Within HSE06 at r²SCAN's lattice, the N(Si)–O(i) complex in elemental silicon (charge 0, C1 symmetry, local vibrational mode: the 3rd highest of 4) is found to have a harmonic wavenumber (64-site cell, one k-point) of 688 cm-1.
Within HSE06 at r²SCAN's lattice, Nb on Hf's site next to Si on Hf's site in monoclinic HfO2 in P21/c (charge +1, C1 symmetry, local vibrational mode: the highest of 2, mainly a stretch of O-Si) (remark: its lab check passed, but had no case like this) is found to have a harmonic wavenumber of 947 cm-1.
Within rev-vdW-DF2, the band of the O-H stretch of hydrogen-bonded OH bonded to Si (one mode per cell) at the reacting site before the step Hf-O-H* + SiH3(NiPr2) → Hf-O-SiH3* + HNiPr2 (earlier: HfCl4 binds at O-H and loses Cl as HCl, then H2O replaces the grafted group's Cl with OH, releasing HCl (three times)) on α-cristobalite SiO2(101) surface with 4.9 single silanol groups per nm² (supercell cross-section 1.6 nm²) (remark: such values missed their lab check in r2SCAN+rVV10) is found to have a harmonic wavenumber of 3229 cm-1.
The band of the symmetric N-H stretch of weakly hydrogen-bonded NH2 bonded to Si (one mode per cell) at the reacting site after the step N-H* + SiMe3Cl → N-SiMe2Cl* + CH4 on (0001)-oriented β-Si3N4 with 6.0 NH2 and 6.0 NH surface species per nm² (supercell cross-section 1.5 nm²) was studied in r²SCAN+rVV10 (remark: such values missed their lab check in r2SCAN+rVV10; the product may have lower forms), where its harmonic wavenumber equals 3491 cm-1 and its harmonic wavenumber with D in place of H equals 2523 cm-1.
Y on Al's site next to interstitial H in α-Al2O3 in R-3c (charge -1, C3 symmetry, local vibrational mode: the 2nd highest of 2, a bend or wag of H across its bonds to Al and Y, 2-fold degenerate) was studied in HSE06 at r²SCAN's lattice, where its harmonic wavenumber equals 1193 cm-1.